Q: What does MACE-MPA-0 (machine-learned potential) give for orthorhombic Ti3Mo2Pt (Cmmm)?
A: The bulk modulus is 171 GPa.